When triclinic PtSc2S4 [P-1] is calculated with r²SCAN+rVV10, the E_form is -1.66 eV atom⁻¹.
When tetragonal Sr2Mg10Cd2Sn7 [I4mm] is calculated with r²SCAN, the ρ_calc is 4.30 g/cm^3, the formation energy ΔEcp relative to the most competing phases is 38 meV atom⁻¹, the atomisation energy per atom is 2.49 eV atom⁻¹ and the electronic density of states at the Fermi level N(EF) is 0.06 per eV per atom.
In experiments on BiSI (paraelectric phase I, Pnma), the density is 6.75 g/cm³ (X-ray density). We ran r²SCAN+rVV10 on trigonal bismuth sulfoiodide [P3m1] and found that its ρ_calc is 6.21 g/cm^3, its formation energy ΔEcp relative to the most competing phases is 43 meV atom⁻¹ and its atomisation energy per atom is 2.79 eV atom⁻¹.
We ran r²SCAN+U on Lu2NiO4 [P21] and found that its ρ_calc is 9.60 g/cm^3 and its formation energy ΔEcp relative to the most competing phases is 86 meV atom⁻¹.
When tetragonal CrNb5O6 [I4/mmm] is calculated with r²SCAN, the magnetic moment per atom is 0.00 μB per atom.
When a (20-3)-oriented surface of monoclinic TaSbAs [C2/m] is calculated with r²SCAN, the work function Φ is 4.79 eV.
We ran r²SCAN on trigonal Co2PdGa3 [P-3m1] and found that its shear modulus G is 67 GPa and its Young's modulus is 177 GPa.
When ScMg3TiSb4 [P3] is calculated with r²SCAN+rVV10, the mean atomic volume is 26.3 Å³/atom.
When tetragonal CuMg2InTe4 [I-42m] (light: 638, lifetime: 1, gap: HSE06, bands: semilocal) is calculated with HSE06, with r²SCAN's spin-orbit correction, the calculated absorber band gap in the cell is 1.58 eV.
When cubic HgCoF6 [Fm-3m] is calculated with HSE, the E_form is -1.63 eV atom⁻¹.
We ran r²SCAN on V3In2Sn5 [Cmce] and found that its mean atomic volume is 22.8 Å³/atom.
We ran r²SCAN+rVV10 on tetragonal BaAg2SiS4 [I-42m] and found that its ρ_calc is 4.68 g/cm^3, its formation energy ΔEcp relative to the most competing phases is -25 meV atom⁻¹ and its atomisation energy per atom is 4.28 eV atom⁻¹.
We ran r²SCAN+rVV10 on monoclinic Cu2CTe3 [P2_1/m] and found that its E_form is -0.01 eV atom⁻¹.
When rhombohedral Bi2PoTe2 [R-3m] is calculated with r²SCAN+rVV10, the magnetic moment per atom is 0.00 μB per atom.
We ran r²SCAN+U on orthorhombic YNiBO4 [Pnma] and found that its ρ_calc is 4.99 g/cm^3 and its formation energy ΔEcp relative to the most competing phases is 54 meV atom⁻¹.
In the lab, ZnTe (zincblende, F-43m) shows a formation enthalpy of -119.2 kJ/mol (298 K). When orthorhombic zinc telluride [Pnma] is calculated with r²SCAN, the E_form is -0.45 eV atom⁻¹.